First-principles data

Compound; Case; Functional; Local magnetic moment in the atomic spheres of the Mg at 53.37 fs [μ_B]; Local magnetic moment in the atomic spheres of the Mg at 68.48 fs [μ_B]; Local magnetic moment in the atomic spheres of the Mg at 82.92 fs [μ_B]
initially bare MgO(100), then modified (O replaced by 2 F: 5.7 per nm²); recoil ejection of Mg from the surface, kick along the outward normal to the Mg atom, which has 1 Mg-O and 4 Mg-F bonds to the surface and lies 0.16 Å below the highest atom, 1.41 nm² cell at 0 K, one trajectory after a recoil of 13.44 eV; r2SCAN molecular dynamics; 0.20; 0.16; 0.12